DFT results

compound, symmetry, system, functional, remark, result
LiAlP2S6, "C2/c, No. 15", -, r²SCAN+rVV10, without LO-TO splitting, ω_max(Γ) 630 cm-1
AgCuAl2O4, P-6m2, holes, r²SCAN with spin–orbit coupling, "The undoped crystal's own electrons and holes change the coefficient by 10 μV/K or more up to 10¹⁸ per cm³ at 900 K, and the second set's often at heavier doping and lower temperature too. Those values hang on the gap, and on giving electrons and holes the same relaxation time. r2SCAN usually makes a gap too narrow. HSE06 gives these bands a gap of 2.34 eV", "S (600 K, doping 1e+18 cm⁻³) 836 μV K⁻¹; S (600 K, doping 1e+19 cm⁻³) 638 μV K⁻¹; S (600 K, doping 1e+20 cm⁻³) 438 μV K⁻¹; S (600 K, doping 1e+21 cm⁻³) 234 μV K⁻¹"